DFT results

Q: What does PET-OMat-S (machine-learned potential) give for In4Al2AsSb5 (space group P3m1) (+1% biaxial strain in the (0001) plane)?
A: The strain energy per atom is 1.894 meV atom⁻¹ and the mean in-plane stress σ_∥ (positive = tensile) is 0.893 GPa.

Q: What does MEAM (force field) give for AlCo7 (space group Fm-3m, cubic) (-0.75% uniaxial strain along [001])?
A: The strain energy per atom is 0.233 meV atom⁻¹ and the stress along the uniaxial loading direction (positive for tension) is -0.827 GPa.

Task: estimate the GGA-PBEsol result for Sc2RbCl7 (space group Cmmm, orthorhombic) (-1.5% biaxial strain in the (001) plane).
Answer: strain energy per atom 3.814 meV atom⁻¹ and mean in-plane stress σ_∥ (positive = tensile) -1.642 GPa

Q: What does r²SCAN give for open-framework elemental silicon (Si24) (-1% biaxial strain in the (010) plane)?
A: The strain energy per atom is 2.507 meV atom⁻¹ and the mean in-plane stress σ_∥ (positive = tensile) is -1.883 GPa.

Q: What does PET-OMAD-S (machine-learned potential) give for B2NP (space group Pmc21) (-3.6% biaxial strain in the (100) plane, other dimensions held)?
A: The strain energy per atom is 49.11 meV atom⁻¹ and the mean in-plane stress σ_∥ (positive = tensile) is -27.11 GPa.

Q: What does Stillinger-Weber (force field) give for ordered Cd0.5Hg0.25Zn0.25Se0.75S0.25 (space group Pmm2, orthorhombic) (+2.4% biaxial strain in the (001) plane, other dimensions held)?
A: The strain energy per atom is 12.05 meV atom⁻¹ and the mean in-plane stress σ_∥ (positive = tensile) is 2.988 GPa.

Task: estimate the r²SCAN result for MgCs2H4 (space group I4/mmm, tetragonal) (+2.4% biaxial strain in the (100) plane, other dimensions held).
Answer: strain energy per atom 2.516 meV atom⁻¹ and mean in-plane stress σ_∥ (positive = tensile) 0.795 GPa

Task: estimate the PET-OMat-S (machine-learned potential) result for CoIr3Sb4Te4 (space group R3) (+1.2% biaxial strain in the (0001) plane).
Answer: strain energy per atom 4.381 meV atom⁻¹ and mean in-plane stress σ_∥ (positive = tensile) 2.545 GPa

Task: estimate the GGA-PBEsol result for ordered KNa0.5Li0.5S0.5Se0.5 (space group Pmm2, orthorhombic) (+1% biaxial strain in the (100) plane, other dimensions held).
Answer: strain energy per atom 0.929 meV atom⁻¹ and mean in-plane stress σ_∥ (positive = tensile) 0.586 GPa

Q: What does r²SCAN give for hexagonal perovskite Ta4Ba5O15 (-1.6% uniaxial strain along [1-100])?
A: The strain energy per atom is 2.427 meV atom⁻¹ and the stress along the uniaxial loading direction (positive for tension) is -3.411 GPa.

Q: What does PET-OMAD-S (machine-learned potential) give for ordered CdS0.75Se0.125Te0.125 (space group R3m, rhombohedral) (-2% uniaxial strain along [0001])?
A: The strain energy per atom is 2.065 meV atom⁻¹ and the stress along the uniaxial loading direction (positive for tension) is -1.252 GPa.

Q: What does DFT-LDA give for Cd4SSe2Te (space group R3m) (-2% biaxial strain in the (10-10) plane)?
A: The strain energy per atom is 5.252 meV atom⁻¹ and the mean in-plane stress σ_∥ (positive = tensile) is -1.502 GPa.